DD-RSH-CAM run on ZrO2 (space group Pca21), interstitial B (remark: a lower state may be missing; this method missed its lab check) finished: q_max (stable charge states) = 3 e, lowest stable defect charge state = -1 e
hybrid DFT (HSE06) run on CuAl2-type dimolybdenum boride, structure optimized with r2SCAN (remark: the lattice has imaginary phonons at 295 K in one or more functionals) finished: G/A (ballistic) across (001) = 0.958 ×10¹⁵ S/m², G/A (ballistic) across (100) = 0.781 ×10¹⁵ S/m², G/A (ballistic) across (110) = 0.816 ×10¹⁵ S/m², G/A (ballistic) across (101) = 0.892 ×10¹⁵ S/m², G/A (ballistic) across (111) = 0.879 ×10¹⁵ S/m²
CCSD(T) with measured sublimation enthalpies run on the reaction Ru(dmbd)(CO)3(g) + 3 CH3OH(g) → Ru(s) + dmbd(g) + 3/2 CO2(g) + 3 HCHO(g) + 3/2 CH4(g), dmbd: 2,3-dimethylbutadiene finished: reaction enthalpy ΔH at T = 298 K = 1.00 eV
HSE06 ΔSCF on r2SCAN geometries run on amorphous InGaZnO4 of low density (5.24 g/cm³), Ga atom (neighbours O at 1.83, 1.84 and 1.85 Å; H at 1.52 Å; nearest metal Ga at 2.97 Å; 1.52 Å from the defect) at an O vacancy holding one H (charge -1; as H on metal; the missing O was bonded to 1 In, 2 Ga and 1 Zn; nearest metals Zn at 1.6 Å, In at 2.0 Å, Ga at 2.3 Å, In at 3.2 Å and Ga at 3.4 Å) (remark: not checked against measurements; a learned potential made the glass; it may ionize in a larger cell; metals trap two of the electrons, and in HSE06 such forms are almost never as stable as charge +1; without the cell's charged background, about 0.2 eV higher per unit of positive charge) finished: Ga 2p core-level binding energy shift relative to the Ga average in the defect-free film = -0.49 eV